Calculated properties

formula  space group  theory  remark  result
aluminum(100) contact to monoclinic gallium oxide (100)  -  r²SCAN+rVV10 with HSE06 band edges  this method failed a lab check: a barrier's change between two metals on one substrate  electron barrier -0.0529 eV; hole barrier 4.22 eV
InGaP$_{2}$(100) [zincblende (110)]/orthorhombic barium titanate (100) junction, lattice match 4  -  r²SCAN+rVV10  -  work of separation 0.711 J/m²; shortest distance across 2.20 Å; interface dipole 0.634 eV
HfRu(110) contact to tungsten diselenide (0001)  -  r²SCAN+rVV10 with HSE06 band edges  this method failed a lab check: a barrier's change between two metals on one substrate  electron barrier 0.553 eV; hole barrier 0.863 eV
trimolybdenum silicide (110)/sodium selenide (110) junction  -  r²SCAN+rVV10  this method failed a lab check: work of separation  work of separation 1.68 J/m²
Pmn21 WTe2(001) on P4/nmm SrHCl(001)  -  r²SCAN+rVV10  this method failed a lab check: work of separation  work of separation 0.208 J/m²
Ba$_{3}$W$_{2}$O$_{9}$(01-12)/Mg$_{3}$Nb$_{6}$O$_{11}$(11-20) junction  -  r²SCAN+rVV10  -  work of separation 1.95 J/m²; shortest distance across 2.02 Å; interface dipole -0.554 eV
strontium metaantimonate (11-20) on top of zirconium triselenide (001)  -  r²SCAN+rVV10 with HSE06 band edges  -  valence offset (film less substrate) -2.54 eV; conduction offset (film less substrate) 1.37 eV
Y$_{3}$InO$_{6}$  No. 148  G0W0@r²SCAN  -  calculated excess of the least direct gap over the band gap by G0W0, before the exciton 0.17 eV
LiPb(10-11) contact to Cu$_{2}$CdSiTe$_{4}$(103), lattice match 3  -  r²SCAN+rVV10 with HSE06 band edges  this method failed a lab check: a barrier's change between two metals on one substrate  electron barrier 0.238 eV; hole barrier 0.901 eV
Er3Si5 on ZnS(001)  -  r²SCAN with HSE06 band edges  this method failed a lab check: a barrier's change between two contacts on one III–V crystal; this method failed a lab check: a barrier's change between two nitrides or other such compounds on Si or Ge; 4f levels left out  electron barrier 0.563 eV; hole barrier 2.80 eV
ruthenium(0001) deposited on niobium pentoxide (111)  -  r²SCAN+rVV10  this method failed a lab check: a work of adhesion's change between two substrates  work of separation 1.62 J/m²; work of adhesion (at most twice the metal's surface energy) 1.62 J/m²; contact angle 120 degrees
Fm-3m Au(111) on Pmc21 AlInN2(110) [wurtzite (10-10)]  -  r²SCAN+rVV10 with HSE06 band edges  this method failed a lab check: a barrier's change between two metals on one substrate  electron barrier 0.915 eV; hole barrier 1.60 eV
Na$_{6}$ZnBr$_{8}$  No. 225  HSE06  -  calculated band gap 4.75 eV
magnesium ditelluride (110)/barium stannate (110) junction  -  r²SCAN+rVV10  -  work of separation 1.08 J/m²; shortest distance across 1.96 Å; interface dipole 0.708 eV
beryllium(0001)/LaZn(111) junction  -  r²SCAN+rVV10  -  work of separation 2.51 J/m²; shortest distance across 2.34 Å; contact potential 2.21 eV
MgRh$_{2}$O$_{4}$(110)/zinc telluride (110) junction  -  r²SCAN+rVV10  -  work of separation 1.57 J/m²; shortest distance across 1.95 Å; interface dipole -0.262 eV